Simulation summary

The point defect As$_\text{Ge}$ (5-fold site) in tetragonal ZrNi$_{2}$Ge$_{3}$ (No. 139) (on 1 of 12 sublattice sites) was studied in r²SCAN+SOC, where its substitution energy equals -0.42 eV.
orthorhombic Na$_{5}$InO$_{4}$ (No. 59) was studied in r2SCAN, where its lattice constant a equals 7.364 Å, its lattice constant b equals 7.573 Å and its lattice constant c equals 5.453 Å.
Within PET-MAD-S 1.6+D3(BJ) (machine-learned potential), monoclinic Nb$_{2}$Sn$_{3}$S$_{10}$ (No. 12) is found to have a lowest optical phonon at the zone centre (negative if imaginary) of 37.20 cm⁻¹.
A two-dimensional (2D) nanosheet of trigonal PtSnMoS$_{6}$ (No. 149) (2L) was studied in HSE12s, where its theoretical smallest direct gap equals 0.402 eV.
rhombohedral Ba$_{2}$SrLa$_{4}$O$_{9}$ (No. 146) was studied in WC (remark: doubtful: it includes the strain energy of another functional's geometry), where its formation energy equals -3.22 eV/atom.
Within PET-OMat-S (machine-learned potential), the neutral point defect v$_\text{Pt}$ (site 4 of 4) in triclinic Pt$_{8}$PdAl$_{2}$ (No. 2) (supercell size: 33 atoms, reference: pure elements) is found to have a formation energy of 1.25 eV.
cubic Na$_{2}$LiRhH$_{6}$ (No. 225) was studied in LAK, where its electron effective mass equals 0.74 m_e.
Within PBE0, rhombohedral KTbS$_{2}$ (No. 166) (remark: doubtful) is found to have a theoretical widest gap near the Fermi level of 3.719 eV.